Relaxed structures from a DFT study of C on Hf's site near the interface of amorphous HfO2 on amorphous SiO2

They can include metastable forms and reference structures, such as a clean host or a free molecule. Learned potentials proposed many of the starting structures, and made any amorphous part.

A periodic cell (CHf39O150Si35, charge +1, net moment 1 μB), relaxed in r2SCAN:
225
Lattice="11 0 0 0 11 0 0 0 24.3671" pbc="T T T"
Si 8.143 2.352 0.121
Hf 7.824 7.408 0.113
O 1.91 2.809 0.327
O 0.954 8.879 0.54
Hf 4.21 7.264 0.893
O 7.245 1.232 0.963
O 4.378 1.522 0.953
O 9.426 2.834 1.046
Hf 10.306 4.814 1.167
O 6.067 7.851 1.178
O 8.845 8.614 1.44
Hf 0.319 10.558 1.437
O 8.587 5.817 1.479
Hf 7.483 10.172 1.566
O 2.278 0.151 1.796
O 9.322 0.077 1.971
Hf 2.408 2.184 2.156
O 3.235 8.663 2.178
O 0.546 5.873 2.304
O 3.257 6.234 2.41
Hf 5.79 1.919 2.718
O 4.262 3.234 2.715
O 5.558 10.819 2.719
O 0.373 1.464 2.845
O 7.441 3.009 2.935
O 0.24 9.093 2.937
Hf 9.354 1.891 3.049
O 9.788 4.135 3.243
Hf 1.714 7.572 3.169
Hf 7.843 4.986 3.311
Hf 3.483 10.248 3.336
Hf 9.361 8.367 3.409
O 7.517 9.299 3.381
O 1.642 3.533 3.506
O 5.941 5.495 3.662
Hf 3.983 5.002 3.785
O 2.874 1.155 4.025
O 8.176 0.656 4.227
Hf 0.353 5.022 4.32
O 8.298 6.754 4.305
O 10.87 7.103 4.389
O 2.563 8.745 4.619
O 5.664 1.55 4.695
O 2.164 5.939 4.706
Hf 6.48 10.291 4.808
Hf 1.226 1.901 4.986
O 10.062 2.291 5.084
O 4.495 10.207 5.12
O 9.371 9.14 5.31
O 3.848 3.799 5.438
O 7.655 4.477 5.421
O 6.064 8.272 5.414
O 0.326 0.132 5.574
O 4.465 6.289 5.587
Hf 6.539 6.344 5.7
O 1.256 3.808 5.901
Hf 9.199 0.292 5.973
O 10.189 5.298 6.006
Hf 4.071 8.415 6.143
Hf 4.474 2.034 6.237
Hf 9.867 7.333 6.199
Hf 9.102 3.588 6.507
O 2.44 1.565 6.641
O 7.285 10.662 6.595
Hf 2.812 5.186 6.671
O 8.065 6.852 7.038
O 8.401 1.806 7.076
O 0.483 8.07 7.126
Hf 0.844 10.11 7.183
O 2.766 9.685 7.427
O 4.901 0.488 7.519
O 5.876 2.818 7.538
O 3.223 7.018 7.527
O 0.099 3.141 7.749
O 9.819 10.344 7.698
O 5.095 8.742 7.893
O 3.387 3.7 8.015
O 1.249 5.567 7.981
O 5.855 5.753 8.014
Hf 6.787 0.973 8.2
O 8.863 4.24 8.403
Hf 1.906 2.224 8.532
O 0.847 0.506 8.65
Hf 1.683 7.468 8.802
Hf 7.802 6.02 8.903
Hf 4.074 10.297 8.987
Hf 5.127 3.966 9.21
Hf 10.84 4.672 9.184
O 9.799 6.489 9.244
Hf 4.918 7.335 9.317
O 3.36 1.238 9.493
O 8.452 1.127 9.585
O 0.431 8.964 9.587
O 6.147 10.431 9.57
O 3.21 8.465 9.708
Hf 10.094 10.781 9.697
O 6.956 7.561 9.788
O 3.852 5.747 9.928
O 5.986 2.178 10.015
O 6.91 4.594 10.129
O 1.371 3.511 10.196
O 1.084 6.26 10.462
Hf 7.996 2.885 10.561
O 9.065 9.242 10.62
O 9.86 3.692 10.811
Hf 10.417 7.669 10.903
O 3.998 3.6 10.99
Hf 7.072 9.325 10.995
O 10.812 0.894 11.107
O 5.156 8.302 11.272
O 3.934 10.559 11.255
Hf 4.222 1.642 11.405
Hf 2.622 5.048 11.439
Hf 0.276 2.601 11.863
O 9.015 6.622 11.921
O 7.377 10.887 12.122
Si 4.213 9.27 12.197
O 2.372 1.859 12.292
O 7.895 2.423 12.423
O 0.379 7.944 12.562
O 5.475 1.558 12.895
O 1.044 4.345 12.906
Si 7.042 1.17 13.036
O 3.502 5.886 12.982
O 7.299 8.203 12.981
O 2.968 8.66 13.017
Si 8.431 7.053 13.346
O 5.257 9.729 13.383
O 0.335 1.897 13.735
Si 1.86 1.403 13.806
O 1.997 10.831 13.956
Si 0.095 7.632 14.116
Si 6.192 8.657 14.149
O 9.671 4.175 14.235
O 7.738 5.873 14.193
O 9.493 7.812 14.314
Si 0.269 4.576 14.372
Si 4.343 6.029 14.357
O 5.377 7.298 14.384
Si 2.351 9.337 14.376
O 7.492 0.883 14.555
O 5.091 4.601 14.572
O 0.472 6.153 14.595
O 2.831 2.137 14.844
O 1.018 8.647 14.951
Si 8.435 4.752 15.148
O 7.064 9.365 15.308
O 3.447 9.309 15.56
O 7.248 3.789 15.72
O 0.764 3.877 15.733
O 3.494 6.287 15.729
Si 7.681 10.838 15.754
Si 5.629 3.899 15.941
O 4.972 2.441 16.234
Si 3.423 1.986 16.343
O 9.22 10.879 16.281
O 9.165 5.415 16.426
O 0.328 1.444 16.801
O 3.104 0.507 16.882
O 6.806 0.302 17.021
Si 0.93 2.958 17.047
Si 3.368 9.935 17.053
O 5.1 4.821 17.186
Si 4.222 6.199 17.189
O 2.53 2.931 17.311
Si 10.046 0.665 17.447
O 5.323 7.357 17.457
O 4.755 9.849 17.8
Si 8.95 5.717 17.995
O 2.353 9.056 17.952
O 9.183 1.833 18.2
O 7.627 6.556 18.207
Si 6.176 10.409 18.192
O 3.097 6.464 18.325
O 0.194 3.52 18.377
O 10.209 6.556 18.532
O 7.053 9.079 18.492
Si 6.473 7.566 18.581
O 10.443 10.628 18.63
O 8.747 4.343 18.816
Si 9.758 3.115 19.023
Si 2.587 7.854 19.032
O 5.995 0.333 19.49
O 1.225 7.561 19.786
Si 10.671 7.233 19.917
O 5.97 7.24 20.091
Si 9.904 10.219 20.112
O 3.634 8.359 20.17
O 9.883 8.615 20.221
O 8.399 10.744 20.371
Si 7.07 0.591 20.643
O 9.867 2.824 20.63
O 7.369 2.159 20.755
O 10.405 6.212 21.148
Si 4.746 7.627 21.08
O 10.793 10.917 21.258
Si 8.574 2.823 21.6
O 4.095 6.295 21.722
O 6.39 0.158 22.043
O 8.096 4.307 22.008
O 5.344 8.695 22.187
O 1.413 1.679 22.29
O 5.43 4.135 22.401
Si 0.707 0.213 22.545
O 2.886 3.936 22.481
O 1.801 10.007 22.636
Si 4.099 5.021 22.731
Si 10.601 6.613 22.712
O 1.002 7.427 22.754
O 8.715 1.976 23.01
Si 6.853 4.565 23.016
Si 5.956 9.948 22.965
O 3.742 1.425 23.208
Si 2.407 2.57 23.17
O 9.355 7.476 23.246
O 6.815 6.094 23.432
Si 1.754 8.636 23.527
O 10.687 5.303 23.703
O 3.273 8.207 23.834
O 7.182 9.491 23.935
O 10.981 0.294 23.984
O 4.939 10.759 24.089
C 4.356 0.916 24.203
O 7.128 3.612 24.334
O 4.113 5.527 24.253

A periodic cell (CHf39O150Si35, charge +2), relaxed in r2SCAN:
225
Lattice="11 0 0 0 11 0 0 0 24.3671" pbc="T T T"
Si 7.989 2.351 0.136
O 5.417 9.725 0.14
Hf 8.031 7.241 0.213
C 3.265 0.59 0.382
O 0.756 8.893 0.428
O 1.259 3.35 0.59
Hf 4.3 7.711 0.828
O 2.049 0.496 0.941
O 7.062 1.224 0.94
O 9.295 2.846 1.026
O 4.008 1.388 1.147
Hf 10.334 4.819 1.105
O 6.346 7.86 1.297
Hf 0.005 10.57 1.326
O 8.991 8.649 1.392
Hf 7.273 10.005 1.415
O 8.552 5.782 1.66
O 9.118 0.1 1.902
Hf 2.256 2.352 2.072
O 3.13 9.023 2.078
O 0.581 5.886 2.185
O 3.445 6.593 2.397
O 0.277 1.352 2.64
O 4.171 3.38 2.603
Hf 5.678 1.954 2.661
O 5.546 10.818 2.791
O 0.256 9.193 2.91
Hf 9.296 1.868 2.994
O 7.379 2.992 2.962
O 9.858 4.122 3.147
Hf 1.73 7.671 3.127
O 7.514 9.28 3.297
Hf 7.892 4.931 3.415
Hf 9.374 8.388 3.386
O 1.514 3.471 3.499
Hf 3.582 10.303 3.52
O 2.638 1.042 3.733
Hf 4.059 5.161 3.706
O 6.017 5.552 3.716
O 8.178 0.647 4.267
Hf 0.385 5.053 4.281
O 10.924 7.148 4.315
O 8.368 6.771 4.381
O 5.499 1.655 4.638
O 2.211 5.972 4.558
O 2.663 8.732 4.597
Hf 6.565 10.257 4.804
Hf 1.21 1.945 5.004
O 10.094 2.286 5.052
O 4.578 10.218 5.223
O 3.874 3.873 5.323
O 9.365 9.18 5.279
O 6.124 8.269 5.431
O 7.715 4.474 5.496
O 0.363 0.146 5.627
O 4.492 6.318 5.596
O 1.279 3.886 5.828
Hf 6.577 6.341 5.762
Hf 9.237 0.311 5.98
O 10.22 5.322 5.957
Hf 9.851 7.335 6.151
Hf 4.115 8.395 6.187
Hf 4.531 2.211 6.32
O 2.489 1.646 6.567
Hf 9.199 3.583 6.58
Hf 2.793 5.178 6.607
O 7.298 10.687 6.614
O 8.447 1.816 7.095
O 8.106 6.886 7.083
O 0.476 8.033 7.11
Hf 0.838 10.066 7.221
O 2.788 9.73 7.397
O 4.92 0.572 7.542
O 3.169 7.029 7.476
O 5.976 2.884 7.581
O 9.812 10.35 7.715
O 0.048 3.098 7.869
O 3.464 3.689 7.924
O 5.108 8.748 7.92
O 1.272 5.511 8.014
O 5.886 5.798 8.033
Hf 6.821 0.982 8.223
O 8.866 4.292 8.417
Hf 1.877 2.25 8.501
O 0.876 0.509 8.639
Hf 1.676 7.427 8.81
Hf 7.825 6.053 8.95
Hf 4.069 10.33 8.98
Hf 5.15 4.009 9.242
Hf 10.838 4.65 9.236
O 9.818 6.489 9.302
Hf 4.928 7.361 9.368
O 3.343 1.262 9.479
O 8.457 1.144 9.631
O 0.429 8.96 9.558
O 6.148 10.453 9.588
O 3.203 8.473 9.68
Hf 10.101 10.804 9.711
O 6.963 7.592 9.836
O 3.848 5.758 9.908
O 5.983 2.198 10.039
O 1.389 3.504 10.218
O 6.921 4.616 10.166
O 1.095 6.262 10.491
Hf 7.965 2.884 10.64
O 9.072 9.286 10.656
O 9.847 3.67 10.852
Hf 10.411 7.695 10.923
O 4.002 3.619 10.979
Hf 7.073 9.359 11.035
O 10.856 0.886 11.118
O 3.909 10.572 11.247
O 5.142 8.331 11.292
Hf 4.194 1.658 11.4
Hf 2.607 5.048 11.441
Hf 0.285 2.598 11.89
O 8.992 6.672 11.946
Si 4.189 9.295 12.211
O 7.344 10.911 12.187
O 2.373 1.891 12.324
O 7.839 2.435 12.503
O 0.379 7.947 12.578
O 5.41 1.571 12.91
O 1.028 4.348 12.938
O 3.512 5.891 12.951
O 7.269 8.234 13.023
O 2.948 8.671 13.027
Si 6.969 1.184 13.105
Si 8.414 7.092 13.379
O 5.22 9.749 13.409
Si 1.866 1.421 13.839
O 0.33 1.888 13.759
O 2.029 10.852 13.974
Si 0.08 7.651 14.133
O 7.738 5.911 14.24
Si 6.144 8.671 14.184
O 9.647 4.184 14.264
Si 4.318 6.026 14.344
O 9.482 7.857 14.331
Si 0.247 4.589 14.403
O 5.337 7.305 14.4
Si 2.341 9.347 14.392
O 5.08 4.608 14.582
O 0.444 6.169 14.613
O 7.324 0.907 14.651
O 2.807 2.174 14.887
O 0.997 8.675 14.96
Si 8.431 4.783 15.192
O 6.985 9.376 15.368
O 3.417 9.3 15.594
O 3.395 6.26 15.67
O 0.733 3.891 15.771
O 7.224 3.853 15.791
Si 7.581 10.85 15.832
Si 5.595 3.924 15.971
O 4.943 2.462 16.28
O 9.147 10.929 16.265
Si 3.39 2.004 16.39
O 9.22 5.424 16.457
O 0.268 1.461 16.843
O 3.062 0.514 16.897
Si 0.879 2.971 17.09
Si 4.084 6.195 17.145
Si 3.304 9.938 17.081
O 6.78 0.253 17.174
O 4.998 4.843 17.189
Si 9.951 0.707 17.444
O 2.479 2.93 17.363
O 5.15 7.391 17.395
O 4.678 9.847 17.847
Si 8.856 5.779 17.989
O 7.436 6.479 17.976
O 2.259 9.068 17.968
O 9.088 1.895 18.171
O 2.952 6.453 18.273
Si 6.104 10.338 18.307
O 0.128 3.534 18.423
Si 6.328 7.476 18.506
O 9.944 6.775 18.633
O 6.945 8.975 18.569
O 10.284 10.645 18.63
O 8.703 4.427 18.852
Si 9.661 3.153 19.025
Si 2.493 7.84 19.018
O 5.879 0.159 19.664
O 1.146 7.496 19.802
O 5.824 7.007 19.977
Si 10.571 7.342 19.996
O 3.581 8.316 20.132
Si 9.851 10.354 20.164
O 9.975 8.769 20.458
O 8.323 10.742 20.49
O 9.672 2.815 20.625
Si 6.926 0.465 20.83
O 7.14 2.056 20.878
Si 4.675 7.507 21.006
O 10.764 0.266 21.145
O 10.248 6.267 21.201
Si 8.382 2.781 21.601
O 3.898 6.265 21.684
O 7.937 4.284 21.97
O 5.411 8.443 22.122
O 6.335 10.934 22.242
O 5.298 4.25 22.536
O 1.475 10.032 22.526
Si 0.527 0.391 22.557
O 1.203 1.928 22.653
Si 10.868 6.148 22.673
O 1.016 7.268 22.773
O 2.759 4.119 22.858
Si 4.008 5.173 22.872
O 8.578 1.987 23.028
Si 6.774 4.615 23.044
Si 6.143 9.549 23.025
O 0.221 4.561 23.079
Si 1.4 3.403 23.302
O 6.927 6.168 23.385
Si 1.59 8.666 23.439
O 3.587 0.131 23.684
O 7.603 9.104 23.667
O 3.12 8.346 23.762
O 10.623 0.264 23.879
O 9.85 6.313 23.956
O 4.202 5.922 24.287
O 7.042 3.671 24.365

A periodic cell (CHf39O150Si35, charge +2), relaxed in r2SCAN:
225
Lattice="11 0 0 0 11 0 0 0 24.3671" pbc="T T T"
Si 8.183 2.372 0.114
Hf 7.807 7.365 0.169
O 1.943 2.806 0.311
O 0.986 8.912 0.545
O 4.41 1.542 0.917
Hf 4.202 7.203 0.899
O 7.279 1.251 0.957
O 9.46 2.847 1.049
Hf 10.327 4.831 1.187
O 6.067 7.674 1.212
O 8.883 8.618 1.429
O 8.599 5.818 1.504
Hf 0.358 10.6 1.467
Hf 7.561 10.206 1.572
O 2.325 0.173 1.84
O 9.374 0.107 1.958
Hf 2.47 2.233 2.146
O 3.268 8.666 2.178
O 0.554 5.931 2.294
O 3.274 6.218 2.418
Hf 5.839 1.923 2.663
O 4.315 3.244 2.701
O 5.574 10.803 2.692
O 0.411 1.483 2.867
O 7.481 3.021 2.933
O 0.271 9.112 2.935
Hf 9.376 1.92 3.059
Hf 1.735 7.575 3.178
O 9.822 4.147 3.252
Hf 3.526 10.271 3.324
O 1.684 3.595 3.407
Hf 7.866 4.994 3.365
Hf 9.393 8.366 3.417
O 7.534 9.278 3.353
O 5.958 5.472 3.713
Hf 3.99 4.989 3.818
O 2.946 1.214 4.074
O 8.199 0.636 4.189
Hf 0.384 5.046 4.332
O 8.329 6.767 4.329
O 10.894 7.13 4.407
O 5.73 1.528 4.623
O 2.608 8.784 4.607
O 2.184 5.986 4.688
Hf 6.498 10.273 4.788
Hf 1.214 1.955 4.964
O 10.049 2.296 5.092
O 4.504 10.287 5.169
O 9.363 9.159 5.303
O 6.024 8.266 5.392
O 3.85 3.746 5.456
O 7.691 4.49 5.465
O 0.314 0.162 5.559
O 4.454 6.258 5.605
Hf 6.52 6.323 5.742
O 1.258 3.843 5.818
Hf 9.193 0.311 5.962
O 10.194 5.318 6.019
Hf 4.389 1.874 6.062
Hf 4.05 8.41 6.147
Hf 9.851 7.341 6.209
O 2.376 1.558 6.643
Hf 9.156 3.593 6.563
O 7.266 10.663 6.581
Hf 2.768 5.15 6.676
O 8.348 1.827 7.051
O 8.049 6.88 7.055
O 0.468 8.103 7.122
Hf 0.845 10.144 7.166
O 2.763 9.693 7.417
O 4.86 0.482 7.516
O 5.741 2.737 7.474
O 3.196 7.018 7.517
O 9.818 10.386 7.687
O 0.025 3.095 7.907
O 5.069 8.757 7.899
O 1.209 5.572 7.981
O 5.848 5.749 7.986
O 3.306 3.74 8.068
Hf 6.769 0.981 8.196
O 8.812 4.238 8.441
Hf 1.846 2.245 8.538
O 0.871 0.47 8.684
Hf 1.644 7.464 8.79
Hf 7.788 6.031 8.918
Hf 4.027 10.293 9.019
Hf 5.081 3.962 9.195
Hf 10.823 4.658 9.229
O 9.781 6.493 9.248
Hf 4.893 7.33 9.327
O 3.361 1.248 9.478
O 8.429 1.137 9.567
O 0.407 8.959 9.595
O 6.11 10.438 9.569
O 3.183 8.462 9.695
Hf 10.085 10.787 9.699
O 6.921 7.569 9.79
O 3.848 5.747 9.938
O 5.979 2.188 9.957
O 6.861 4.607 10.126
O 1.361 3.519 10.248
Hf 7.978 2.909 10.539
O 1.075 6.266 10.471
O 9.041 9.249 10.61
O 9.832 3.715 10.853
Hf 10.398 7.673 10.908
O 3.992 3.598 10.987
Hf 7.051 9.328 10.998
O 10.782 0.918 11.102
O 5.122 8.309 11.268
O 3.886 10.555 11.259
Hf 4.183 1.643 11.41
Hf 2.605 5.045 11.45
Hf 0.245 2.613 11.892
O 8.986 6.628 11.913
O 7.363 10.892 12.117
Si 4.185 9.269 12.206
O 2.352 1.857 12.303
O 7.869 2.429 12.401
O 0.356 7.95 12.57
O 5.457 1.556 12.876
O 1.042 4.345 12.925
Si 7.026 1.179 13.026
O 3.493 5.881 12.99
O 7.278 8.207 12.976
O 2.95 8.648 13.031
Si 8.409 7.053 13.343
O 5.239 9.735 13.379
Si 1.849 1.395 13.82
O 0.322 1.885 13.755
O 1.995 10.824 13.958
Si 0.071 7.639 14.124
Si 6.175 8.664 14.148
O 9.672 4.175 14.233
O 7.725 5.865 14.187
O 9.468 7.81 14.315
Si 0.267 4.586 14.386
Si 4.339 6.027 14.361
O 5.365 7.304 14.384
Si 2.333 9.329 14.388
O 7.474 0.893 14.547
O 5.093 4.602 14.574
O 0.462 6.163 14.605
O 2.827 2.124 14.853
O 0.991 8.656 14.961
Si 8.431 4.749 15.141
O 7.048 9.377 15.302
O 3.43 9.298 15.572
O 7.252 3.779 15.715
O 0.766 3.881 15.739
O 3.498 6.28 15.741
Si 7.668 10.849 15.749
Si 5.636 3.893 15.938
O 4.976 2.437 16.229
Si 3.43 1.98 16.349
O 9.209 10.881 16.272
O 9.158 5.416 16.419
O 0.335 1.437 16.79
O 3.127 0.502 16.9
O 6.794 0.308 17.022
Si 0.938 2.951 17.045
Si 3.37 9.927 17.064
O 5.115 4.812 17.191
Si 4.241 6.193 17.19
O 2.537 2.926 17.313
Si 10.051 0.658 17.431
O 5.362 7.341 17.442
O 4.764 9.817 17.801
Si 8.966 5.702 17.993
O 2.353 9.058 17.972
O 9.186 1.823 18.188
O 7.657 6.556 18.236
Si 6.181 10.401 18.191
O 3.138 6.476 18.341
O 0.202 3.509 18.376
O 10.238 6.528 18.525
O 7.077 9.08 18.473
Si 6.499 7.569 18.578
O 10.459 10.624 18.617
O 8.757 4.329 18.811
Si 9.767 3.099 19.012
Si 2.602 7.856 19.045
O 5.999 0.299 19.509
O 1.248 7.527 19.803
Si 10.688 7.218 19.904
O 5.98 7.261 20.085
Si 9.922 10.208 20.095
O 3.639 8.371 20.189
O 9.906 8.602 20.199
O 8.419 10.727 20.359
Si 7.086 0.56 20.649
O 9.882 2.796 20.616
O 7.377 2.129 20.771
O 10.406 6.206 21.148
Si 4.758 7.626 21.079
O 10.806 10.889 21.26
Si 8.594 2.801 21.588
O 4.108 6.285 21.703
O 8.119 4.292 21.979
O 6.444 0.112 22.065
O 5.342 8.671 22.215
O 1.409 1.686 22.278
O 2.896 3.928 22.446
O 5.452 4.121 22.382
Si 0.724 0.216 22.535
O 1.839 10.025 22.632
Si 4.116 5.001 22.695
Si 10.57 6.616 22.709
O 0.939 7.488 22.762
O 8.756 1.977 23.011
Si 6.879 4.559 22.983
Si 5.956 9.925 22.986
Si 2.419 2.569 23.148
O 3.749 1.427 23.18
O 9.315 7.476 23.227
O 6.851 6.097 23.377
Si 1.76 8.661 23.519
O 10.684 5.325 23.713
O 3.256 8.172 23.836
O 0.019 0.286 23.99
O 7.134 9.453 24.011
O 4.919 10.753 24.072
C 4.365 0.922 24.175
O 4.116 5.501 24.223
O 7.162 3.625 24.315

A periodic cell (CHf39O150Si35, charge +3, net moment 1 μB), relaxed in r2SCAN:
225
Lattice="11 0 0 0 11 0 0 0 24.3671" pbc="T T T"
O 6.978 3.571 0.108
O 5.425 9.583 0.115
Si 8.005 2.304 0.169
Hf 8.063 7.213 0.187
C 3.293 0.541 0.416
O 0.786 8.859 0.438
O 1.301 3.338 0.576
Hf 4.264 7.74 0.88
O 2.061 0.488 0.968
O 7.113 1.145 0.966
O 9.314 2.81 1.04
O 4.006 1.412 1.134
Hf 10.317 4.793 1.109
O 6.278 7.953 1.303
Hf 0.07 10.566 1.339
O 8.924 8.581 1.429
Hf 7.322 10.009 1.478
O 8.546 5.743 1.637
O 9.177 0.037 1.955
O 3.138 9.019 2.025
Hf 2.259 2.345 2.087
O 0.578 5.855 2.184
O 3.467 6.573 2.391
O 4.184 3.376 2.617
O 0.307 1.354 2.653
Hf 5.682 1.947 2.667
O 5.541 10.803 2.771
O 0.271 9.162 2.902
Hf 9.313 1.846 3.025
O 7.394 2.967 2.967
O 9.862 4.104 3.142
Hf 1.713 7.642 3.138
O 7.521 9.299 3.341
Hf 7.884 4.917 3.417
Hf 9.38 8.39 3.421
Hf 3.596 10.286 3.519
O 1.552 3.456 3.566
O 2.655 1.014 3.737
Hf 4.066 5.141 3.736
O 6.019 5.561 3.695
O 8.19 0.645 4.288
Hf 0.378 5.03 4.28
O 10.943 7.134 4.315
O 8.379 6.765 4.359
O 5.518 1.631 4.637
O 2.209 5.939 4.575
O 2.698 8.697 4.559
Hf 6.558 10.289 4.837
Hf 1.228 1.883 5.025
O 10.115 2.275 5.048
O 4.564 10.229 5.228
O 3.883 3.868 5.339
O 9.389 9.161 5.304
O 6.126 8.283 5.436
O 7.703 4.478 5.482
O 4.504 6.317 5.599
O 0.376 0.113 5.653
Hf 6.593 6.358 5.771
O 1.282 3.842 5.893
O 10.224 5.31 5.938
Hf 9.249 0.292 6.012
Hf 9.888 7.326 6.174
Hf 4.13 8.406 6.206
Hf 4.558 2.203 6.336
O 2.52 1.627 6.572
Hf 9.18 3.582 6.563
Hf 2.84 5.196 6.637
O 7.311 10.688 6.628
O 8.476 1.811 7.111
O 8.13 6.891 7.075
O 0.511 8.031 7.111
Hf 0.842 10.066 7.286
O 2.798 9.728 7.411
O 4.944 0.575 7.548
O 3.209 7.033 7.495
O 6.005 2.896 7.577
O 0.114 3.16 7.719
O 9.811 10.338 7.739
O 3.494 3.69 7.927
O 5.133 8.755 7.924
O 1.297 5.53 7.994
O 5.918 5.81 8.018
Hf 6.833 0.997 8.248
O 8.912 4.302 8.398
Hf 1.929 2.248 8.52
O 0.848 0.566 8.65
Hf 1.708 7.44 8.825
Hf 7.848 6.068 8.953
Hf 4.108 10.332 8.993
Hf 5.176 4.013 9.248
Hf 10.863 4.682 9.215
O 9.847 6.51 9.277
Hf 4.953 7.367 9.379
O 3.36 1.259 9.483
O 0.461 8.982 9.54
O 8.476 1.169 9.643
O 6.173 10.462 9.596
O 3.231 8.479 9.692
Hf 10.095 10.834 9.738
O 6.99 7.604 9.832
O 3.873 5.76 9.901
O 6.005 2.21 10.038
O 1.384 3.496 10.178
O 6.947 4.631 10.158
O 1.107 6.257 10.475
Hf 7.981 2.902 10.659
O 9.092 9.298 10.666
O 9.865 3.687 10.825
Hf 10.428 7.712 10.921
O 4.006 3.618 10.966
O 10.863 0.889 11.149
Hf 7.093 9.369 11.059
O 3.931 10.579 11.246
O 5.166 8.338 11.294
Hf 4.192 1.662 11.42
Hf 2.622 5.05 11.447
Hf 0.286 2.612 11.899
O 9.002 6.691 11.924
Si 4.209 9.303 12.215
O 7.368 10.942 12.177
O 2.373 1.909 12.326
O 7.854 2.463 12.518
O 0.403 7.946 12.566
O 5.425 1.591 12.908
O 1.058 4.361 12.926
O 3.541 5.911 12.922
O 7.295 8.255 13.029
O 2.966 8.688 13.03
Si 6.984 1.203 13.107
Si 8.433 7.098 13.369
O 5.249 9.765 13.4
Si 1.865 1.442 13.849
O 0.331 1.912 13.762
O 2.041 10.873 13.967
Si 0.105 7.654 14.126
O 9.666 4.196 14.22
O 7.751 5.913 14.215
Si 6.162 8.686 14.189
Si 4.338 6.039 14.324
O 9.506 7.853 14.319
Si 0.264 4.597 14.398
O 5.356 7.317 14.383
Si 2.354 9.37 14.392
O 7.328 0.924 14.649
O 5.09 4.618 14.56
O 0.475 6.175 14.604
O 2.798 2.208 14.891
O 1.009 8.691 14.949
Si 8.445 4.778 15.16
O 6.988 9.396 15.379
O 3.398 6.273 15.635
O 3.425 9.329 15.597
O 0.718 3.902 15.777
O 7.232 3.859 15.767
Si 7.563 10.879 15.843
Si 5.601 3.942 15.957
O 4.927 2.494 16.286
O 9.119 10.964 16.298
Si 3.373 2.038 16.399
O 9.257 5.403 16.42
O 3.038 0.543 16.892
O 0.236 1.493 16.878
Si 0.854 3.001 17.113
Si 4.093 6.225 17.108
Si 3.287 9.97 17.081
O 6.728 0.304 17.158
O 5.019 4.883 17.167
O 5.147 7.437 17.332
O 2.456 2.955 17.38
Si 9.925 0.734 17.478
O 7.481 6.567 17.838
Si 8.866 5.805 17.932
O 4.641 9.88 17.879
O 2.236 9.089 17.958
O 9.064 1.906 18.238
O 2.959 6.473 18.238
Si 6.073 10.38 18.296
O 0.087 3.573 18.441
Si 6.354 7.523 18.402
O 6.944 9.027 18.519
O 9.964 6.776 18.608
O 10.257 10.644 18.64
O 8.652 4.474 18.819
Si 9.614 3.206 19.041
Si 2.494 7.852 18.987
O 5.86 0.176 19.672
O 1.162 7.502 19.805
O 5.88 7.01 19.874
Si 10.584 7.341 19.97
O 3.602 8.31 20.098
Si 9.82 10.343 20.165
O 9.974 8.756 20.462
O 8.29 10.713 20.506
O 9.585 2.934 20.661
Si 6.904 0.45 20.843
O 7.091 2.044 20.933
Si 4.722 7.473 20.895
O 10.703 0.283 21.15
O 10.264 6.246 21.173
O 3.968 6.177 21.513
Si 8.303 2.828 21.637
O 7.759 4.293 22.07
O 5.446 8.348 22.074
O 6.316 10.874 22.252
O 1.399 9.973 22.487
Si 0.472 0.353 22.554
O 1.163 1.883 22.666
O 2.599 4.155 22.693
Si 10.844 6.1 22.651
O 5.134 4.199 22.79
Si 3.854 5.179 22.758
O 1.038 7.18 22.795
O 8.572 2.016 23.044
Si 6.186 9.452 22.964
O 0.116 4.512 23.133
Si 6.641 4.556 23.213
Si 1.335 3.366 23.285
Si 1.502 8.635 23.399
O 6.735 6.093 23.643
O 3.123 8.338 23.641
O 7.628 9.018 23.616
O 3.638 10.969 23.787
O 10.601 0.21 23.898
O 9.811 6.329 23.91
O 3.819 6.104 24.117
